DFT results

According to r2SCAN, NaCa2EuF8 (I4/mmm, No. 139) has an in-plane (ab) electron effective mass of 33 m₀.
According to r2SCAN, Li2B2S5 (Cmcm, No. 63) has an effective mass of electrons along the crystallographic a axis of 2.3 m₀, an electron effective mass along c of 2.5 m₀ and an electron effective mass along b of 6.2 m₀.
At the r2SCAN+U level, BaCaNiF6 (P-31c, No. 163) shows an in-plane (ab) electron effective mass of 34 m₀ and an electron effective mass along c of 31 m₀.
According to r2SCAN, AgSeO4 (P-1, No. 2) has an electron m* at 20° relative to [11−1] of 1.5 m₀ and an electron effective mass m* along a direction tilted 29° from the reciprocal axis a* of 19 m₀.
At the r2SCAN level, SrSn2F6 (C2/c) shows an electron effective mass m* along a direction tilted 17° from the reciprocal axis a* of 0.79 m₀, an electron effective mass along b of 1.1 m₀ and an electron effective mass at 17° from the c axis of 1.3 m₀.
At the r2SCAN+U level, Na3NiGa2O6 (C2/m, No. 12) shows an effective mass of electrons along the crystallographic a axis of 4.5 m₀, an electron effective mass along b of 11 m₀ and an out-of-plane (⊥ ab) electron effective mass m* of 43 m₀.
According to r2SCAN, CoGaV3Se8 (R3m) has an in-plane (ab) electron effective mass of 31 m₀.
At the r2SCAN level, Ag2PbSiF8 (P2/m, No. 10) shows an electron effective mass m* along a direction tilted 12° from the reciprocal axis a* of 0.63 m₀, an electron effective mass at 12° from the c axis of 0.77 m₀ and an electron effective mass along b of 1.8 m₀.
At the r2SCAN+U+rVV10 level, Ti2IBrCl2 (Pmn21) shows an effective mass of electrons along the crystallographic a axis of 4.8 m₀ and an electron effective mass along b of 6.5 m₀.
According to r2SCAN, TlLa3O6 (Cmc21, No. 36) has an electron effective mass along c of 0.58 m₀, an electron effective mass along b of 0.80 m₀ and an effective mass of electrons along the crystallographic a axis of 0.92 m₀.
At the r2SCAN+rVV10 level, SrAcGaS4 (P21/m) shows an electron effective mass at 7° from the c axis of 0.51 m₀, an electron effective mass along b of 0.64 m₀ and an electron effective mass m* along a direction tilted 7° from the reciprocal axis a* of 0.73 m₀.
At the r2SCAN+rVV10 level, CsPSeS2 (Immm, No. 71) shows an electron effective mass along c of 0.90 m₀, an effective mass of electrons along the crystallographic a axis of 1.1 m₀ and an electron effective mass along b of 2.5 m₀.
According to r2SCAN, La2NpO6 (C2/m, No. 12) has an effective mass of electrons along the crystallographic a axis of 6.5 m₀ and an electron effective mass along b of 9.4 m₀.
At the r2SCAN+U+rVV10 level, Ca3Fe2O5Cl2 (I4/mmm, No. 139) shows an in-plane (ab) electron effective mass of 18 m₀.
At the r2SCAN level, Ag2HfF6 (C2/c, No. 15) shows an electron m* at 12° relative to [101] of 0.51 m₀, an electron effective mass along b of 0.54 m₀ and an electron m* at 9° relative to [10−1] of 0.65 m₀.
According to r2SCAN, AgAuBr2F3 (P-1, No. 2) has an effective electron mass at 12° to the a direction of 0.23 m₀, an electron m* at 5° relative to [1−1−1] of 2.7 m₀ and an electron m* at 2° relative to [01−1] of 14 m₀.
According to r2SCAN+U, Mn2HfGe4O12 (P4/nbm, No. 125) has an in-plane (ab) electron effective mass of 0.39 m₀ and an electron effective mass along c of 0.40 m₀.
According to r2SCAN+rVV10, CsCeTe2 (P63/mmc, No. 194) has an in-plane (ab) electron effective mass of 13 m₀.
At the r2SCAN+U level, SrCo(AsO4)(OH) (P212121) shows an effective mass of electrons along the crystallographic a axis of 0.48 m₀, an electron effective mass along c of 0.48 m₀ and an electron effective mass along b of 0.50 m₀.
According to r2SCAN+rVV10, K3TbBi2Te6 (C2/m) has an electron effective mass along b of 0.31 m₀, an effective mass of electrons along the crystallographic a axis of 0.32 m₀ and an out-of-plane (⊥ ab) electron effective mass m* of 8.2 m₀.
According to r2SCAN, Sr3O(CO4) (I4/mcm, No. 140) has an in-plane (ab) electron effective mass of 5.2 m₀ and an electron effective mass along c of 1.1 m₀.
According to r2SCAN, K3Li2AuF9 (C2/m, No. 12) has an electron effective mass m* along a direction tilted 7° from the reciprocal axis a* of 3.1 m₀, an electron effective mass along b of 5.3 m₀ and an electron effective mass at 7° from the c axis of 8.6 m₀.
At the r2SCAN+rVV10 level, C11H9CdN7O4 (P-1) shows an electron m* at 14° relative to [01−1] of 4.4 m₀, an electron m* at 24° relative to [111] of 6.7 m₀ and an electron m* at 16° relative to [1−1−1] of 10 m₀.
According to r2SCAN+U, V4O3F9 (P1, No. 1) has an electron m* at 30° relative to [01−1] of 10 m₀ and an effective electron mass at 6° to the a direction of 23 m₀.